{"formula": "V5Al2C3", "sg": "R-3m", "case": "+3% shear strain between [1-100] and [11-20]", "xc": "DFT (r2SCAN)", "density of states within about 0.2 eV of the Fermi level [states/eV per atom]": 0.500, "energy relative to the unstrained cell [meV/atom]": 4.802, "shear stress [GPa]": 4.526}
{"formula": "GeSi2C2", "sg": "R3m", "case": "on the lattice of SnSi2C2", "xc": "LDA (VWN)", "density of states within about 0.2 eV of the Fermi level [states/eV per atom]": 0.125}
{"formula": "La2Cr2CSi2", "sg": "I4/mmm", "case": "at 6 GPa", "xc": "r2SCAN+rVV10", "density of states within about 0.2 eV of the Fermi level [states/eV per atom]": 0.781}
{"formula": "Mg4PdCu2", "sg": "R-3m", "xc": "r2SCAN+SOC", "density of states within about 0.2 eV of the Fermi level [states/eV per atom]": 0.346}
{"formula": "Pd3In", "sg": "Pm-3m", "case": "+3.6% biaxial strain in the (110) plane", "xc": "SCAN+rVV10", "density of states within about 0.2 eV of the Fermi level [states/eV per atom]": 0.745, "mean Fermi velocity [10⁵ m/s]": 3.815, "energy relative to the unstrained cell [meV/atom]": 27.63, "mean in-plane stress, positive in tension [GPa]": 7.882}
{"formula": "SrPdSn3", "sg": "I4mm", "xc": "DFT (LDA)", "density of states within about 0.2 eV of the Fermi level [states/eV per atom]": 0.335}
{"formula": "ZrPdSi3", "sg": "P2/m", "xc": "DFT (r2SCAN)", "density of states within about 0.2 eV of the Fermi level [states/eV per atom]": 0.229}
{"formula": "Zr3S2Se2Te2", "sg": "P-3m1", "case": "-1% biaxial strain in the (0001) plane", "xc": "rev-vdW-DF2", "density of states within about 0.2 eV of the Fermi level [states/eV per atom]": 0.254, "energy relative to the unstrained cell [meV/atom]": 2.188, "mean in-plane stress, positive in tension [GPa]": -1.219}
{"formula": "ordered W0.5Mo0.5O3", "sg": "P4/mmm", "case": "at 7.5 GPa", "xc": "DFT-PBEsol", "density of states within about 0.2 eV of the Fermi level [states/eV per atom]": 0.167}
{"formula": "MnFe3PdNi3", "sg": "Imm2", "xc": "DFT (r2SCAN)", "density of states within about 0.2 eV of the Fermi level [states/eV per atom]": 0.617, "spin polarisation near the Fermi level [%]": -56.15, "largest spin moment on one atom [μB]": 3.707}
{"formula": "GdPdGe", "sg": "P-62m", "xc": "DFT-PBEsol", "density of states within about 0.2 eV of the Fermi level [states/eV per atom]": 0.314, "spin polarisation near the Fermi level [%]": 1.84, "shear modulus (Hill average) [GPa]": 48.26, "Young's modulus (Hill average) [GPa]": 126.4, "elastic constant C11 [GPa]": 167.8, "elastic constant C12 [GPa]": 71.73}
{"formula": "Ca4Pd3Zn", "sg": "Pmm2", "xc": "DFT (r2SCAN)", "density of states within about 0.2 eV of the Fermi level [states/eV per atom]": 0.450}
{"formula": "Fe3Sn2", "sg": "R-3m", "case": "+3% biaxial strain in the (0001) plane, other dimensions held", "experiment": "unstrained Fe3Sn2 (rhombohedral, R-3m): ordered moment = 2.02 μB (for Fe, 4.2 K)", "xc": "DFT-PBEsol", "density of states within about 0.2 eV of the Fermi level [states/eV per atom]": 0.557, "spin polarisation near the Fermi level [%]": 10.76, "largest spin moment on one atom [μB]": 2.115, "energy relative to the unstrained cell [meV/atom]": 24.82, "mean in-plane stress, positive in tension [GPa]": 7.995}
{"formula": "Ti2ZnN MAX phase", "xc": "optB88-vdW", "density of states within about 0.2 eV of the Fermi level [states/eV per atom]": 0.581}
{"formula": "TiPd2In", "sg": "P4/mmm", "xc": "HSE12s", "density of states within about 0.2 eV of the Fermi level [states/eV per atom]": 0.342, "mean Fermi velocity [10⁵ m/s]": 4.998}
{"formula": "Fe2In3", "sg": "P-3m1", "xc": "DFT-PBEsol", "density of states within about 0.2 eV of the Fermi level [states/eV per atom]": 0.558, "spin polarisation near the Fermi level [%]": -48.51, "shear modulus (Hill average) [GPa]": 32.29, "Young's modulus (Hill average) [GPa]": 86.83, "elastic constant C11 [GPa]": 134.5, "elastic constant C12 [GPa]": 101.8}
{"formula": "Ni2MoS2Se4", "sg": "P3m1", "case": "on the lattice of V2MoS2Se4", "xc": "vdW-DF-cx", "density of states within about 0.2 eV of the Fermi level [states/eV per atom]": 0.450}
{"formula": "Sr2Li2CoO2Se2", "sg": "I4/mmm", "xc": "DFT (r2SCAN)", "density of states within about 0.2 eV of the Fermi level [states/eV per atom]": 0.235, "spin polarisation near the Fermi level [%]": -76.37, "largest spin moment on one atom [μB]": 2.191}
{"formula": "Mg3Y2CuAu", "sg": "Amm2", "xc": "DFT (r2SCAN)", "density of states within about 0.2 eV of the Fermi level [states/eV per atom]": 0.581}
{"formula": "Lu2Mo2C3", "sg": "C2/m", "case": "-0.75% biaxial strain in the (001) plane", "xc": "SCAN", "density of states within about 0.2 eV of the Fermi level [states/eV per atom]": 0.292}
{"formula": "Pb2Se3", "sg": "R-3c", "case": "-0.5% biaxial strain in the (0001) plane", "xc": "rev-vdW-DF2", "density of states within about 0.2 eV of the Fermi level [states/eV per atom]": 0.945, "energy relative to the unstrained cell [meV/atom]": 0.261, "mean in-plane stress, positive in tension [GPa]": -0.202}
{"formula": "RuNi2Al3", "sg": "P-3m1", "case": "+1.5% biaxial strain in the (11-20) plane", "xc": "HSEsol", "density of states within about 0.2 eV of the Fermi level [states/eV per atom]": 0.337, "energy relative to the unstrained cell [meV/atom]": 5.615, "mean in-plane stress, positive in tension [GPa]": 4.631}
{"formula": "MnFeGe2", "sg": "P4/mmm", "case": "-2.25% biaxial strain in the (100) plane, other dimensions held", "xc": "N12", "density of states within about 0.2 eV of the Fermi level [states/eV per atom]": 0.752, "mean Fermi velocity [10⁵ m/s]": 2.975, "spin polarisation near the Fermi level [%]": -30.74, "largest spin moment on one atom [μB]": 0.542, "energy relative to the unstrained cell [meV/atom]": 20.64, "mean in-plane stress, positive in tension [GPa]": -12.37}
{"formula": "Hf3Zr3AgSb2", "sg": "P-62m", "xc": "DFT-PBEsol", "density of states within about 0.2 eV of the Fermi level [states/eV per atom]": 0.662}